{"formula": "MoCsAsO6", "sg": "P43", "xc": "DFT (r2SCAN)", "theoretical density [g/cm³]": 5.40, "formation energy with respect to competing phases [meV per atom]": 38, "E_coh [eV atom⁻¹]": 4.74}
{"formula": "TcRh2H2", "sg": "I4/mmm", "xc": "DFT (r2SCAN)", "theoretical density [g/cm³]": 11.02, "formation energy with respect to competing phases [meV per atom]": 72, "E_coh [eV atom⁻¹]": 4.40, "density of states at the Fermi level [per eV per atom]": 0.50}
{"formula": "CrO(OH)", "sg": "Pmn21", "experimental value": "CrO(OH) (bracewellite, Pnma): density = 4.286 g/cm³ (calculated from X-ray cell)", "xc": "r²SCAN+U", "theoretical density [g/cm³]": 4.51, "formation energy with respect to competing phases [meV per atom]": -12}
{"formula": "Rb3Hg3Cl5", "sg": "P2/m", "xc": "r²SCAN+rVV10", "theoretical density [g/cm³]": 4.52, "E_coh [eV atom⁻¹]": 2.41}
{"formula": "Hf2BN", "sg": "R-3m", "xc": "DFT (r2SCAN)", "theoretical density [g/cm³]": 12.45, "formation energy with respect to competing phases [meV per atom]": 101, "density of states at the Fermi level [per eV per atom]": 0.21}
{"formula": "Na2O2", "sg": "P-62m", "experimental value": "density = 2.6 g/cm³ (hexagonal)", "xc": "DFT (r2SCAN)", "theoretical density [g/cm³]": 2.69, "E_coh [eV atom⁻¹]": 3.16}
{"formula": "K2NbSbO6", "sg": "I4/mmm", "xc": "DFT (r2SCAN)", "theoretical density [g/cm³]": 5.13, "formation energy with respect to competing phases [meV per atom]": 17, "E_coh [eV atom⁻¹]": 5.04}
{"formula": "elpasolite CoKRb2F6", "case": "no spin", "xc": "r²SCAN+U", "theoretical density [g/cm³]": 3.90}
{"formula": "NiW2Sc3Si3", "sg": "Amm2", "xc": "DFT (PBE)", "theoretical density [g/cm³]": 7.28, "formation energy with respect to competing phases [meV per atom]": 133, "E_coh [eV atom⁻¹]": 5.83, "density of states at the Fermi level [per eV per atom]": 0.76}
{"formula": "Pa7Fe", "sg": "Cmcm", "xc": "DFT (PBEsol)", "theoretical density [g/cm³]": 15.63, "density of states at the Fermi level [per eV per atom]": 1.68}
{"formula": "Bi2AuLa", "sg": "P4/nmm", "xc": "DFT (r2SCAN)", "theoretical density [g/cm³]": 11.09, "density of states at the Fermi level [per eV per atom]": 0.33}
{"formula": "FrRb2SnF7", "sg": "P4/mbm", "xc": "DFT (r2SCAN)", "theoretical density [g/cm³]": 4.99, "formation energy with respect to competing phases [meV per atom]": 6}
{"formula": "Au3BSe3", "sg": "R3c", "xc": "r²SCAN+rVV10", "theoretical density [g/cm³]": 8.46, "E_coh [eV atom⁻¹]": 3.56}
{"formula": "AlBePdLi", "sg": "F-43m", "xc": "DFT (PBE)", "theoretical density [g/cm³]": 4.90, "formation energy with respect to competing phases [meV per atom]": 83, "E_coh [eV atom⁻¹]": 3.56, "density of states at the Fermi level [per eV per atom]": 0.30}
{"formula": "RhPtBa2N2", "sg": "Pmmm", "xc": "DFT (r2SCAN)", "theoretical density [g/cm³]": 8.00, "formation energy with respect to competing phases [meV per atom]": -12, "E_coh [eV atom⁻¹]": 4.81, "density of states at the Fermi level [per eV per atom]": 0.31}
{"formula": "Li3Ir", "sg": "Fm-3m", "xc": "DFT (r2SCAN)", "theoretical density [g/cm³]": 6.79, "formation energy with respect to competing phases [meV per atom]": 268, "density of states at the Fermi level [per eV per atom]": 0.16}
{"formula": "Zn2P2S6", "sg": "C2/m", "experimental value": "density = 3.18 g/cm³ (monoclinic)", "xc": "r²SCAN+D4", "theoretical density [g/cm³]": 3.22, "formation energy with respect to competing phases [meV per atom]": 0}
{"formula": "Cs3Sb2I6Br3", "sg": "R3m", "xc": "r²SCAN+rVV10", "theoretical density [g/cm³]": 4.65, "formation energy with respect to competing phases [meV per atom]": 18, "E_coh [eV atom⁻¹]": 2.63}
{"formula": "WPbBa2O6", "sg": "R-3", "xc": "DFT (r2SCAN)", "theoretical density [g/cm³]": 7.83, "formation energy with respect to competing phases [meV per atom]": 63, "E_coh [eV atom⁻¹]": 5.74}
{"formula": "orthorhombic TiHo2O5", "xc": "DFT (r2SCAN)", "theoretical density [g/cm³]": 7.23, "formation energy with respect to competing phases [meV per atom]": -17}
{"formula": "Li5H4F", "sg": "R3m", "xc": "DFT (r2SCAN)", "theoretical density [g/cm³]": 0.98, "formation energy with respect to competing phases [meV per atom]": 39, "E_coh [eV atom⁻¹]": 2.78}
{"formula": "Al3Fe6Mn3C2", "sg": "P4/mmm", "xc": "DFT (r2SCAN)", "theoretical density [g/cm³]": 6.18, "formation energy with respect to competing phases [meV per atom]": 104, "E_coh [eV atom⁻¹]": 4.62, "density of states at the Fermi level [per eV per atom]": 0.69}
{"formula": "GaSbH2Cl2", "sg": "Imm2", "xc": "r²SCAN+D4", "theoretical density [g/cm³]": 3.01, "formation energy with respect to competing phases [meV per atom]": 110}
{"formula": "SBr4", "sg": "Pmmn", "xc": "r²SCAN+rVV10", "theoretical density [g/cm³]": 3.78, "formation energy with respect to competing phases [meV per atom]": 68, "E_coh [eV atom⁻¹]": 1.78}
{"formula": "CaRb2Cl4", "sg": "I4/mmm", "xc": "r²SCAN+rVV10", "theoretical density [g/cm³]": 2.56, "formation energy with respect to competing phases [meV per atom]": 25, "E_coh [eV atom⁻¹]": 3.82}
{"formula": "AuAgBa2", "sg": "Amm2", "xc": "DFT (r2SCAN)", "theoretical density [g/cm³]": 6.89, "formation energy with respect to competing phases [meV per atom]": 6, "E_coh [eV atom⁻¹]": 3.12, "density of states at the Fermi level [per eV per atom]": 0.73}
{"formula": "InScLa2", "sg": "P4/mmm", "xc": "DFT (r2SCAN)", "theoretical density [g/cm³]": 6.16, "formation energy with respect to competing phases [meV per atom]": 66, "E_coh [eV atom⁻¹]": 3.89, "density of states at the Fermi level [per eV per atom]": 0.93}
{"formula": "TiAlLiO4", "sg": "P4122", "xc": "DFT (r2SCAN)", "theoretical density [g/cm³]": 3.55, "formation energy with respect to competing phases [meV per atom]": 34, "E_coh [eV atom⁻¹]": 6.13}
{"formula": "SnS", "sg": "P4/nmm", "experimental value": "SnS (Pnma): cohesive energy = 682 kJ/mol, or 3.53 eV per atom (heats of formation); SnS (herzenbergite, Pnma): density = 5.197 g/cm³ (calculated from X-ray cell)", "xc": "r²SCAN+rVV10", "theoretical density [g/cm³]": 4.90, "formation energy with respect to competing phases [meV per atom]": 62, "E_coh [eV atom⁻¹]": 3.73}
{"formula": "Ca4PtN3", "sg": "Amm2", "xc": "r²SCAN+rVV10", "theoretical density [g/cm³]": 4.21, "E_coh [eV atom⁻¹]": 4.55, "density of states at the Fermi level [per eV per atom]": 0.183}
{"formula": "WSb2O6", "sg": "Pc", "experimental value": "WSb2O6 (tungstibite, P21212): density = 6.9 g/cm³ (single crystal)", "xc": "r²SCAN+rVV10", "theoretical density [g/cm³]": 6.95, "formation energy with respect to competing phases [meV per atom]": -33, "E_coh [eV atom⁻¹]": 5.33}
{"formula": "ordered Cs0.5Rb0.5ClF", "sg": "I4mm", "xc": "r²SCAN+rVV10", "theoretical density [g/cm³]": 3.48, "formation energy with respect to competing phases [meV per atom]": 8, "E_coh [eV atom⁻¹]": 3.06}